Calculated properties

L12 Ti3Al
functional: DFT (r2SCAN)
remark: the crystal is unstable
negative of the reaction energy for H2 uptake: 1.91 eV per molecule

Zr6ZnSn [Pm-3, #200]
functional: DFT (r2SCAN)
remark: the crystal is unstable
negative of the reaction energy for H2 uptake: 2.14 eV per molecule

Nb3Be2 [P4/mbm, #127]
functional: DFT (r2SCAN)
negative of the reaction energy for H2 uptake: 1.41 eV per molecule
first-step gravimetric H2 capacity: 0.68 %

Nb5Si3 [I4/mcm, #140]
functional: DFT (r2SCAN)
negative of the reaction energy for H2 uptake: 0.17 eV per molecule
first-step gravimetric H2 capacity: 0.43 %

Ti2MoCu [P4/mmm, #123]
functional: DFT (r2SCAN)
remark: the crystal is unstable
negative of the reaction energy for H2 uptake: 1.61 eV per molecule

Zr5Mn [Cmmm, #65]
functional: DFT (r2SCAN)
remark: the crystal is unstable
negative of the reaction energy for H2 uptake: 2.25 eV per molecule

Ti2MoCd [P4/mmm, #123]
functional: DFT (r2SCAN)
negative of the reaction energy for H2 uptake: 1.44 eV per molecule
first-step gravimetric H2 capacity: 0.99 %

Nb5Ga3 [I4/mcm, #140]
functional: DFT (r2SCAN)
remark: the crystal is unstable
negative of the reaction energy for H2 uptake: 1.57 eV per molecule

Zr2NiAs [P21/m]
functional: DFT (r2SCAN)
negative of the reaction energy for H2 uptake: 1.20 eV per molecule
first-step gravimetric H2 capacity: 0.53 %

Sc4NiAg3 [P4/mmm, #123]
functional: DFT (r2SCAN)
remark: the crystal is unstable
negative of the reaction energy for H2 uptake: 2.20 eV per molecule

Zr6CoAl2 [P-62m], species: H2, start: crystal
functional: DFT-PBEsol
negative of the reaction energy for H2 uptake: 1.93 eV per molecule
first-step gravimetric H2 capacity: 1.12 %

Zr2Ga [I4/mcm, #140]
functional: DFT (r2SCAN)
negative of the reaction energy for H2 uptake: 1.82 eV per molecule
first-step gravimetric H2 capacity: 0.40 %